First-principles data

When Nb5Al3 (I4/mcm) is calculated with r2SCAN+rVV10, the magnetic moment is 0.00 μB/atom.